First-principles data

Crystal; Symmetry; Functional; Remark; Result
CKNO; #46; HSE06; -; calculated VBM–CBM gap 6.36 eV
F₁₀K₅Li₂Pr; #62; r2SCAN; 4f levels left out; calculated VBM–CBM gap 7.49 eV
SrZnOS; Pca21; HSE06; -; calculated VBM–CBM gap 3.50 eV
As₂Cs₂In₂O₇; #44; r2SCAN shifted to the HSE06 gap; -; "long-wavelength refractive index 1.71; ε_∞ 2.93; RI at 589 nm 1.75; zero-frequency electronic birefringence Δn(0) 0.042; optical anisotropy Δn (589 nm) 0.048; constringence 27"
TiPd3Al2; P4/mmm; r2SCAN; -; "C11 198 GPa; C12 148 GPa; C13 148 GPa; C33 217 GPa; C44 89.4 GPa; C66 77.8 GPa"
CuAl(SO₄)₂Cl·14H₂O; #2; r2SCAN+rVV10; -; electron effective mass m* 12.00 m0
C₄Cd₃MgO₁₂; #148; r2SCAN + spin-orbit coupling; -; "spin splitting of the valence band 0.00 meV; valence-band spin-splitting strength α_v 0.00 eV Å; CB spin splitting 0.00 meV; spin-splitting strength α in the conduction band 0.00 eV Å"
LaPd₂Sb₂; #129; r2SCAN; -; "interband contribution to ε_2 at 3 eV 10; interband contribution to ε_2 at 5 eV 7.8"
Fe₆InN₂Zn; #166; r2SCAN; -; "G 70.9 GPa; Young's modulus 185 GPa; negative ratio of transverse to axial strain 0.31; density ρ 7.76 g/cm^3; bulk modulus under hydrostatic loading 158 GPa; elastic anisotropy index Aᵁ 0.12"
BiPd₆Pt; #123; r2SCAN; -; "avg. Bader vol. (Pd) 15.4 Å^3; avg. Bader vol. (Pt) 17.6 Å^3; avg. Bader vol. (Bi) 17.8 Å^3"
Ir₄Nb₃V; #10; r2SCAN; -; "maximum ρλ over the transport axes 11.4 ×10⁻¹⁶ Ω m²; transport spin polarization -3 %"
Br₈Li₂NpPu; #2; r2SCAN+rVV10; -; "distance to the convex hull 71 meV per atom; cohesive energy E_c 3.78 eV atom⁻¹; density ρ 5.16 g/cm^3; formation energy per atom including spin-orbit coupling -1.773 eV atom⁻¹"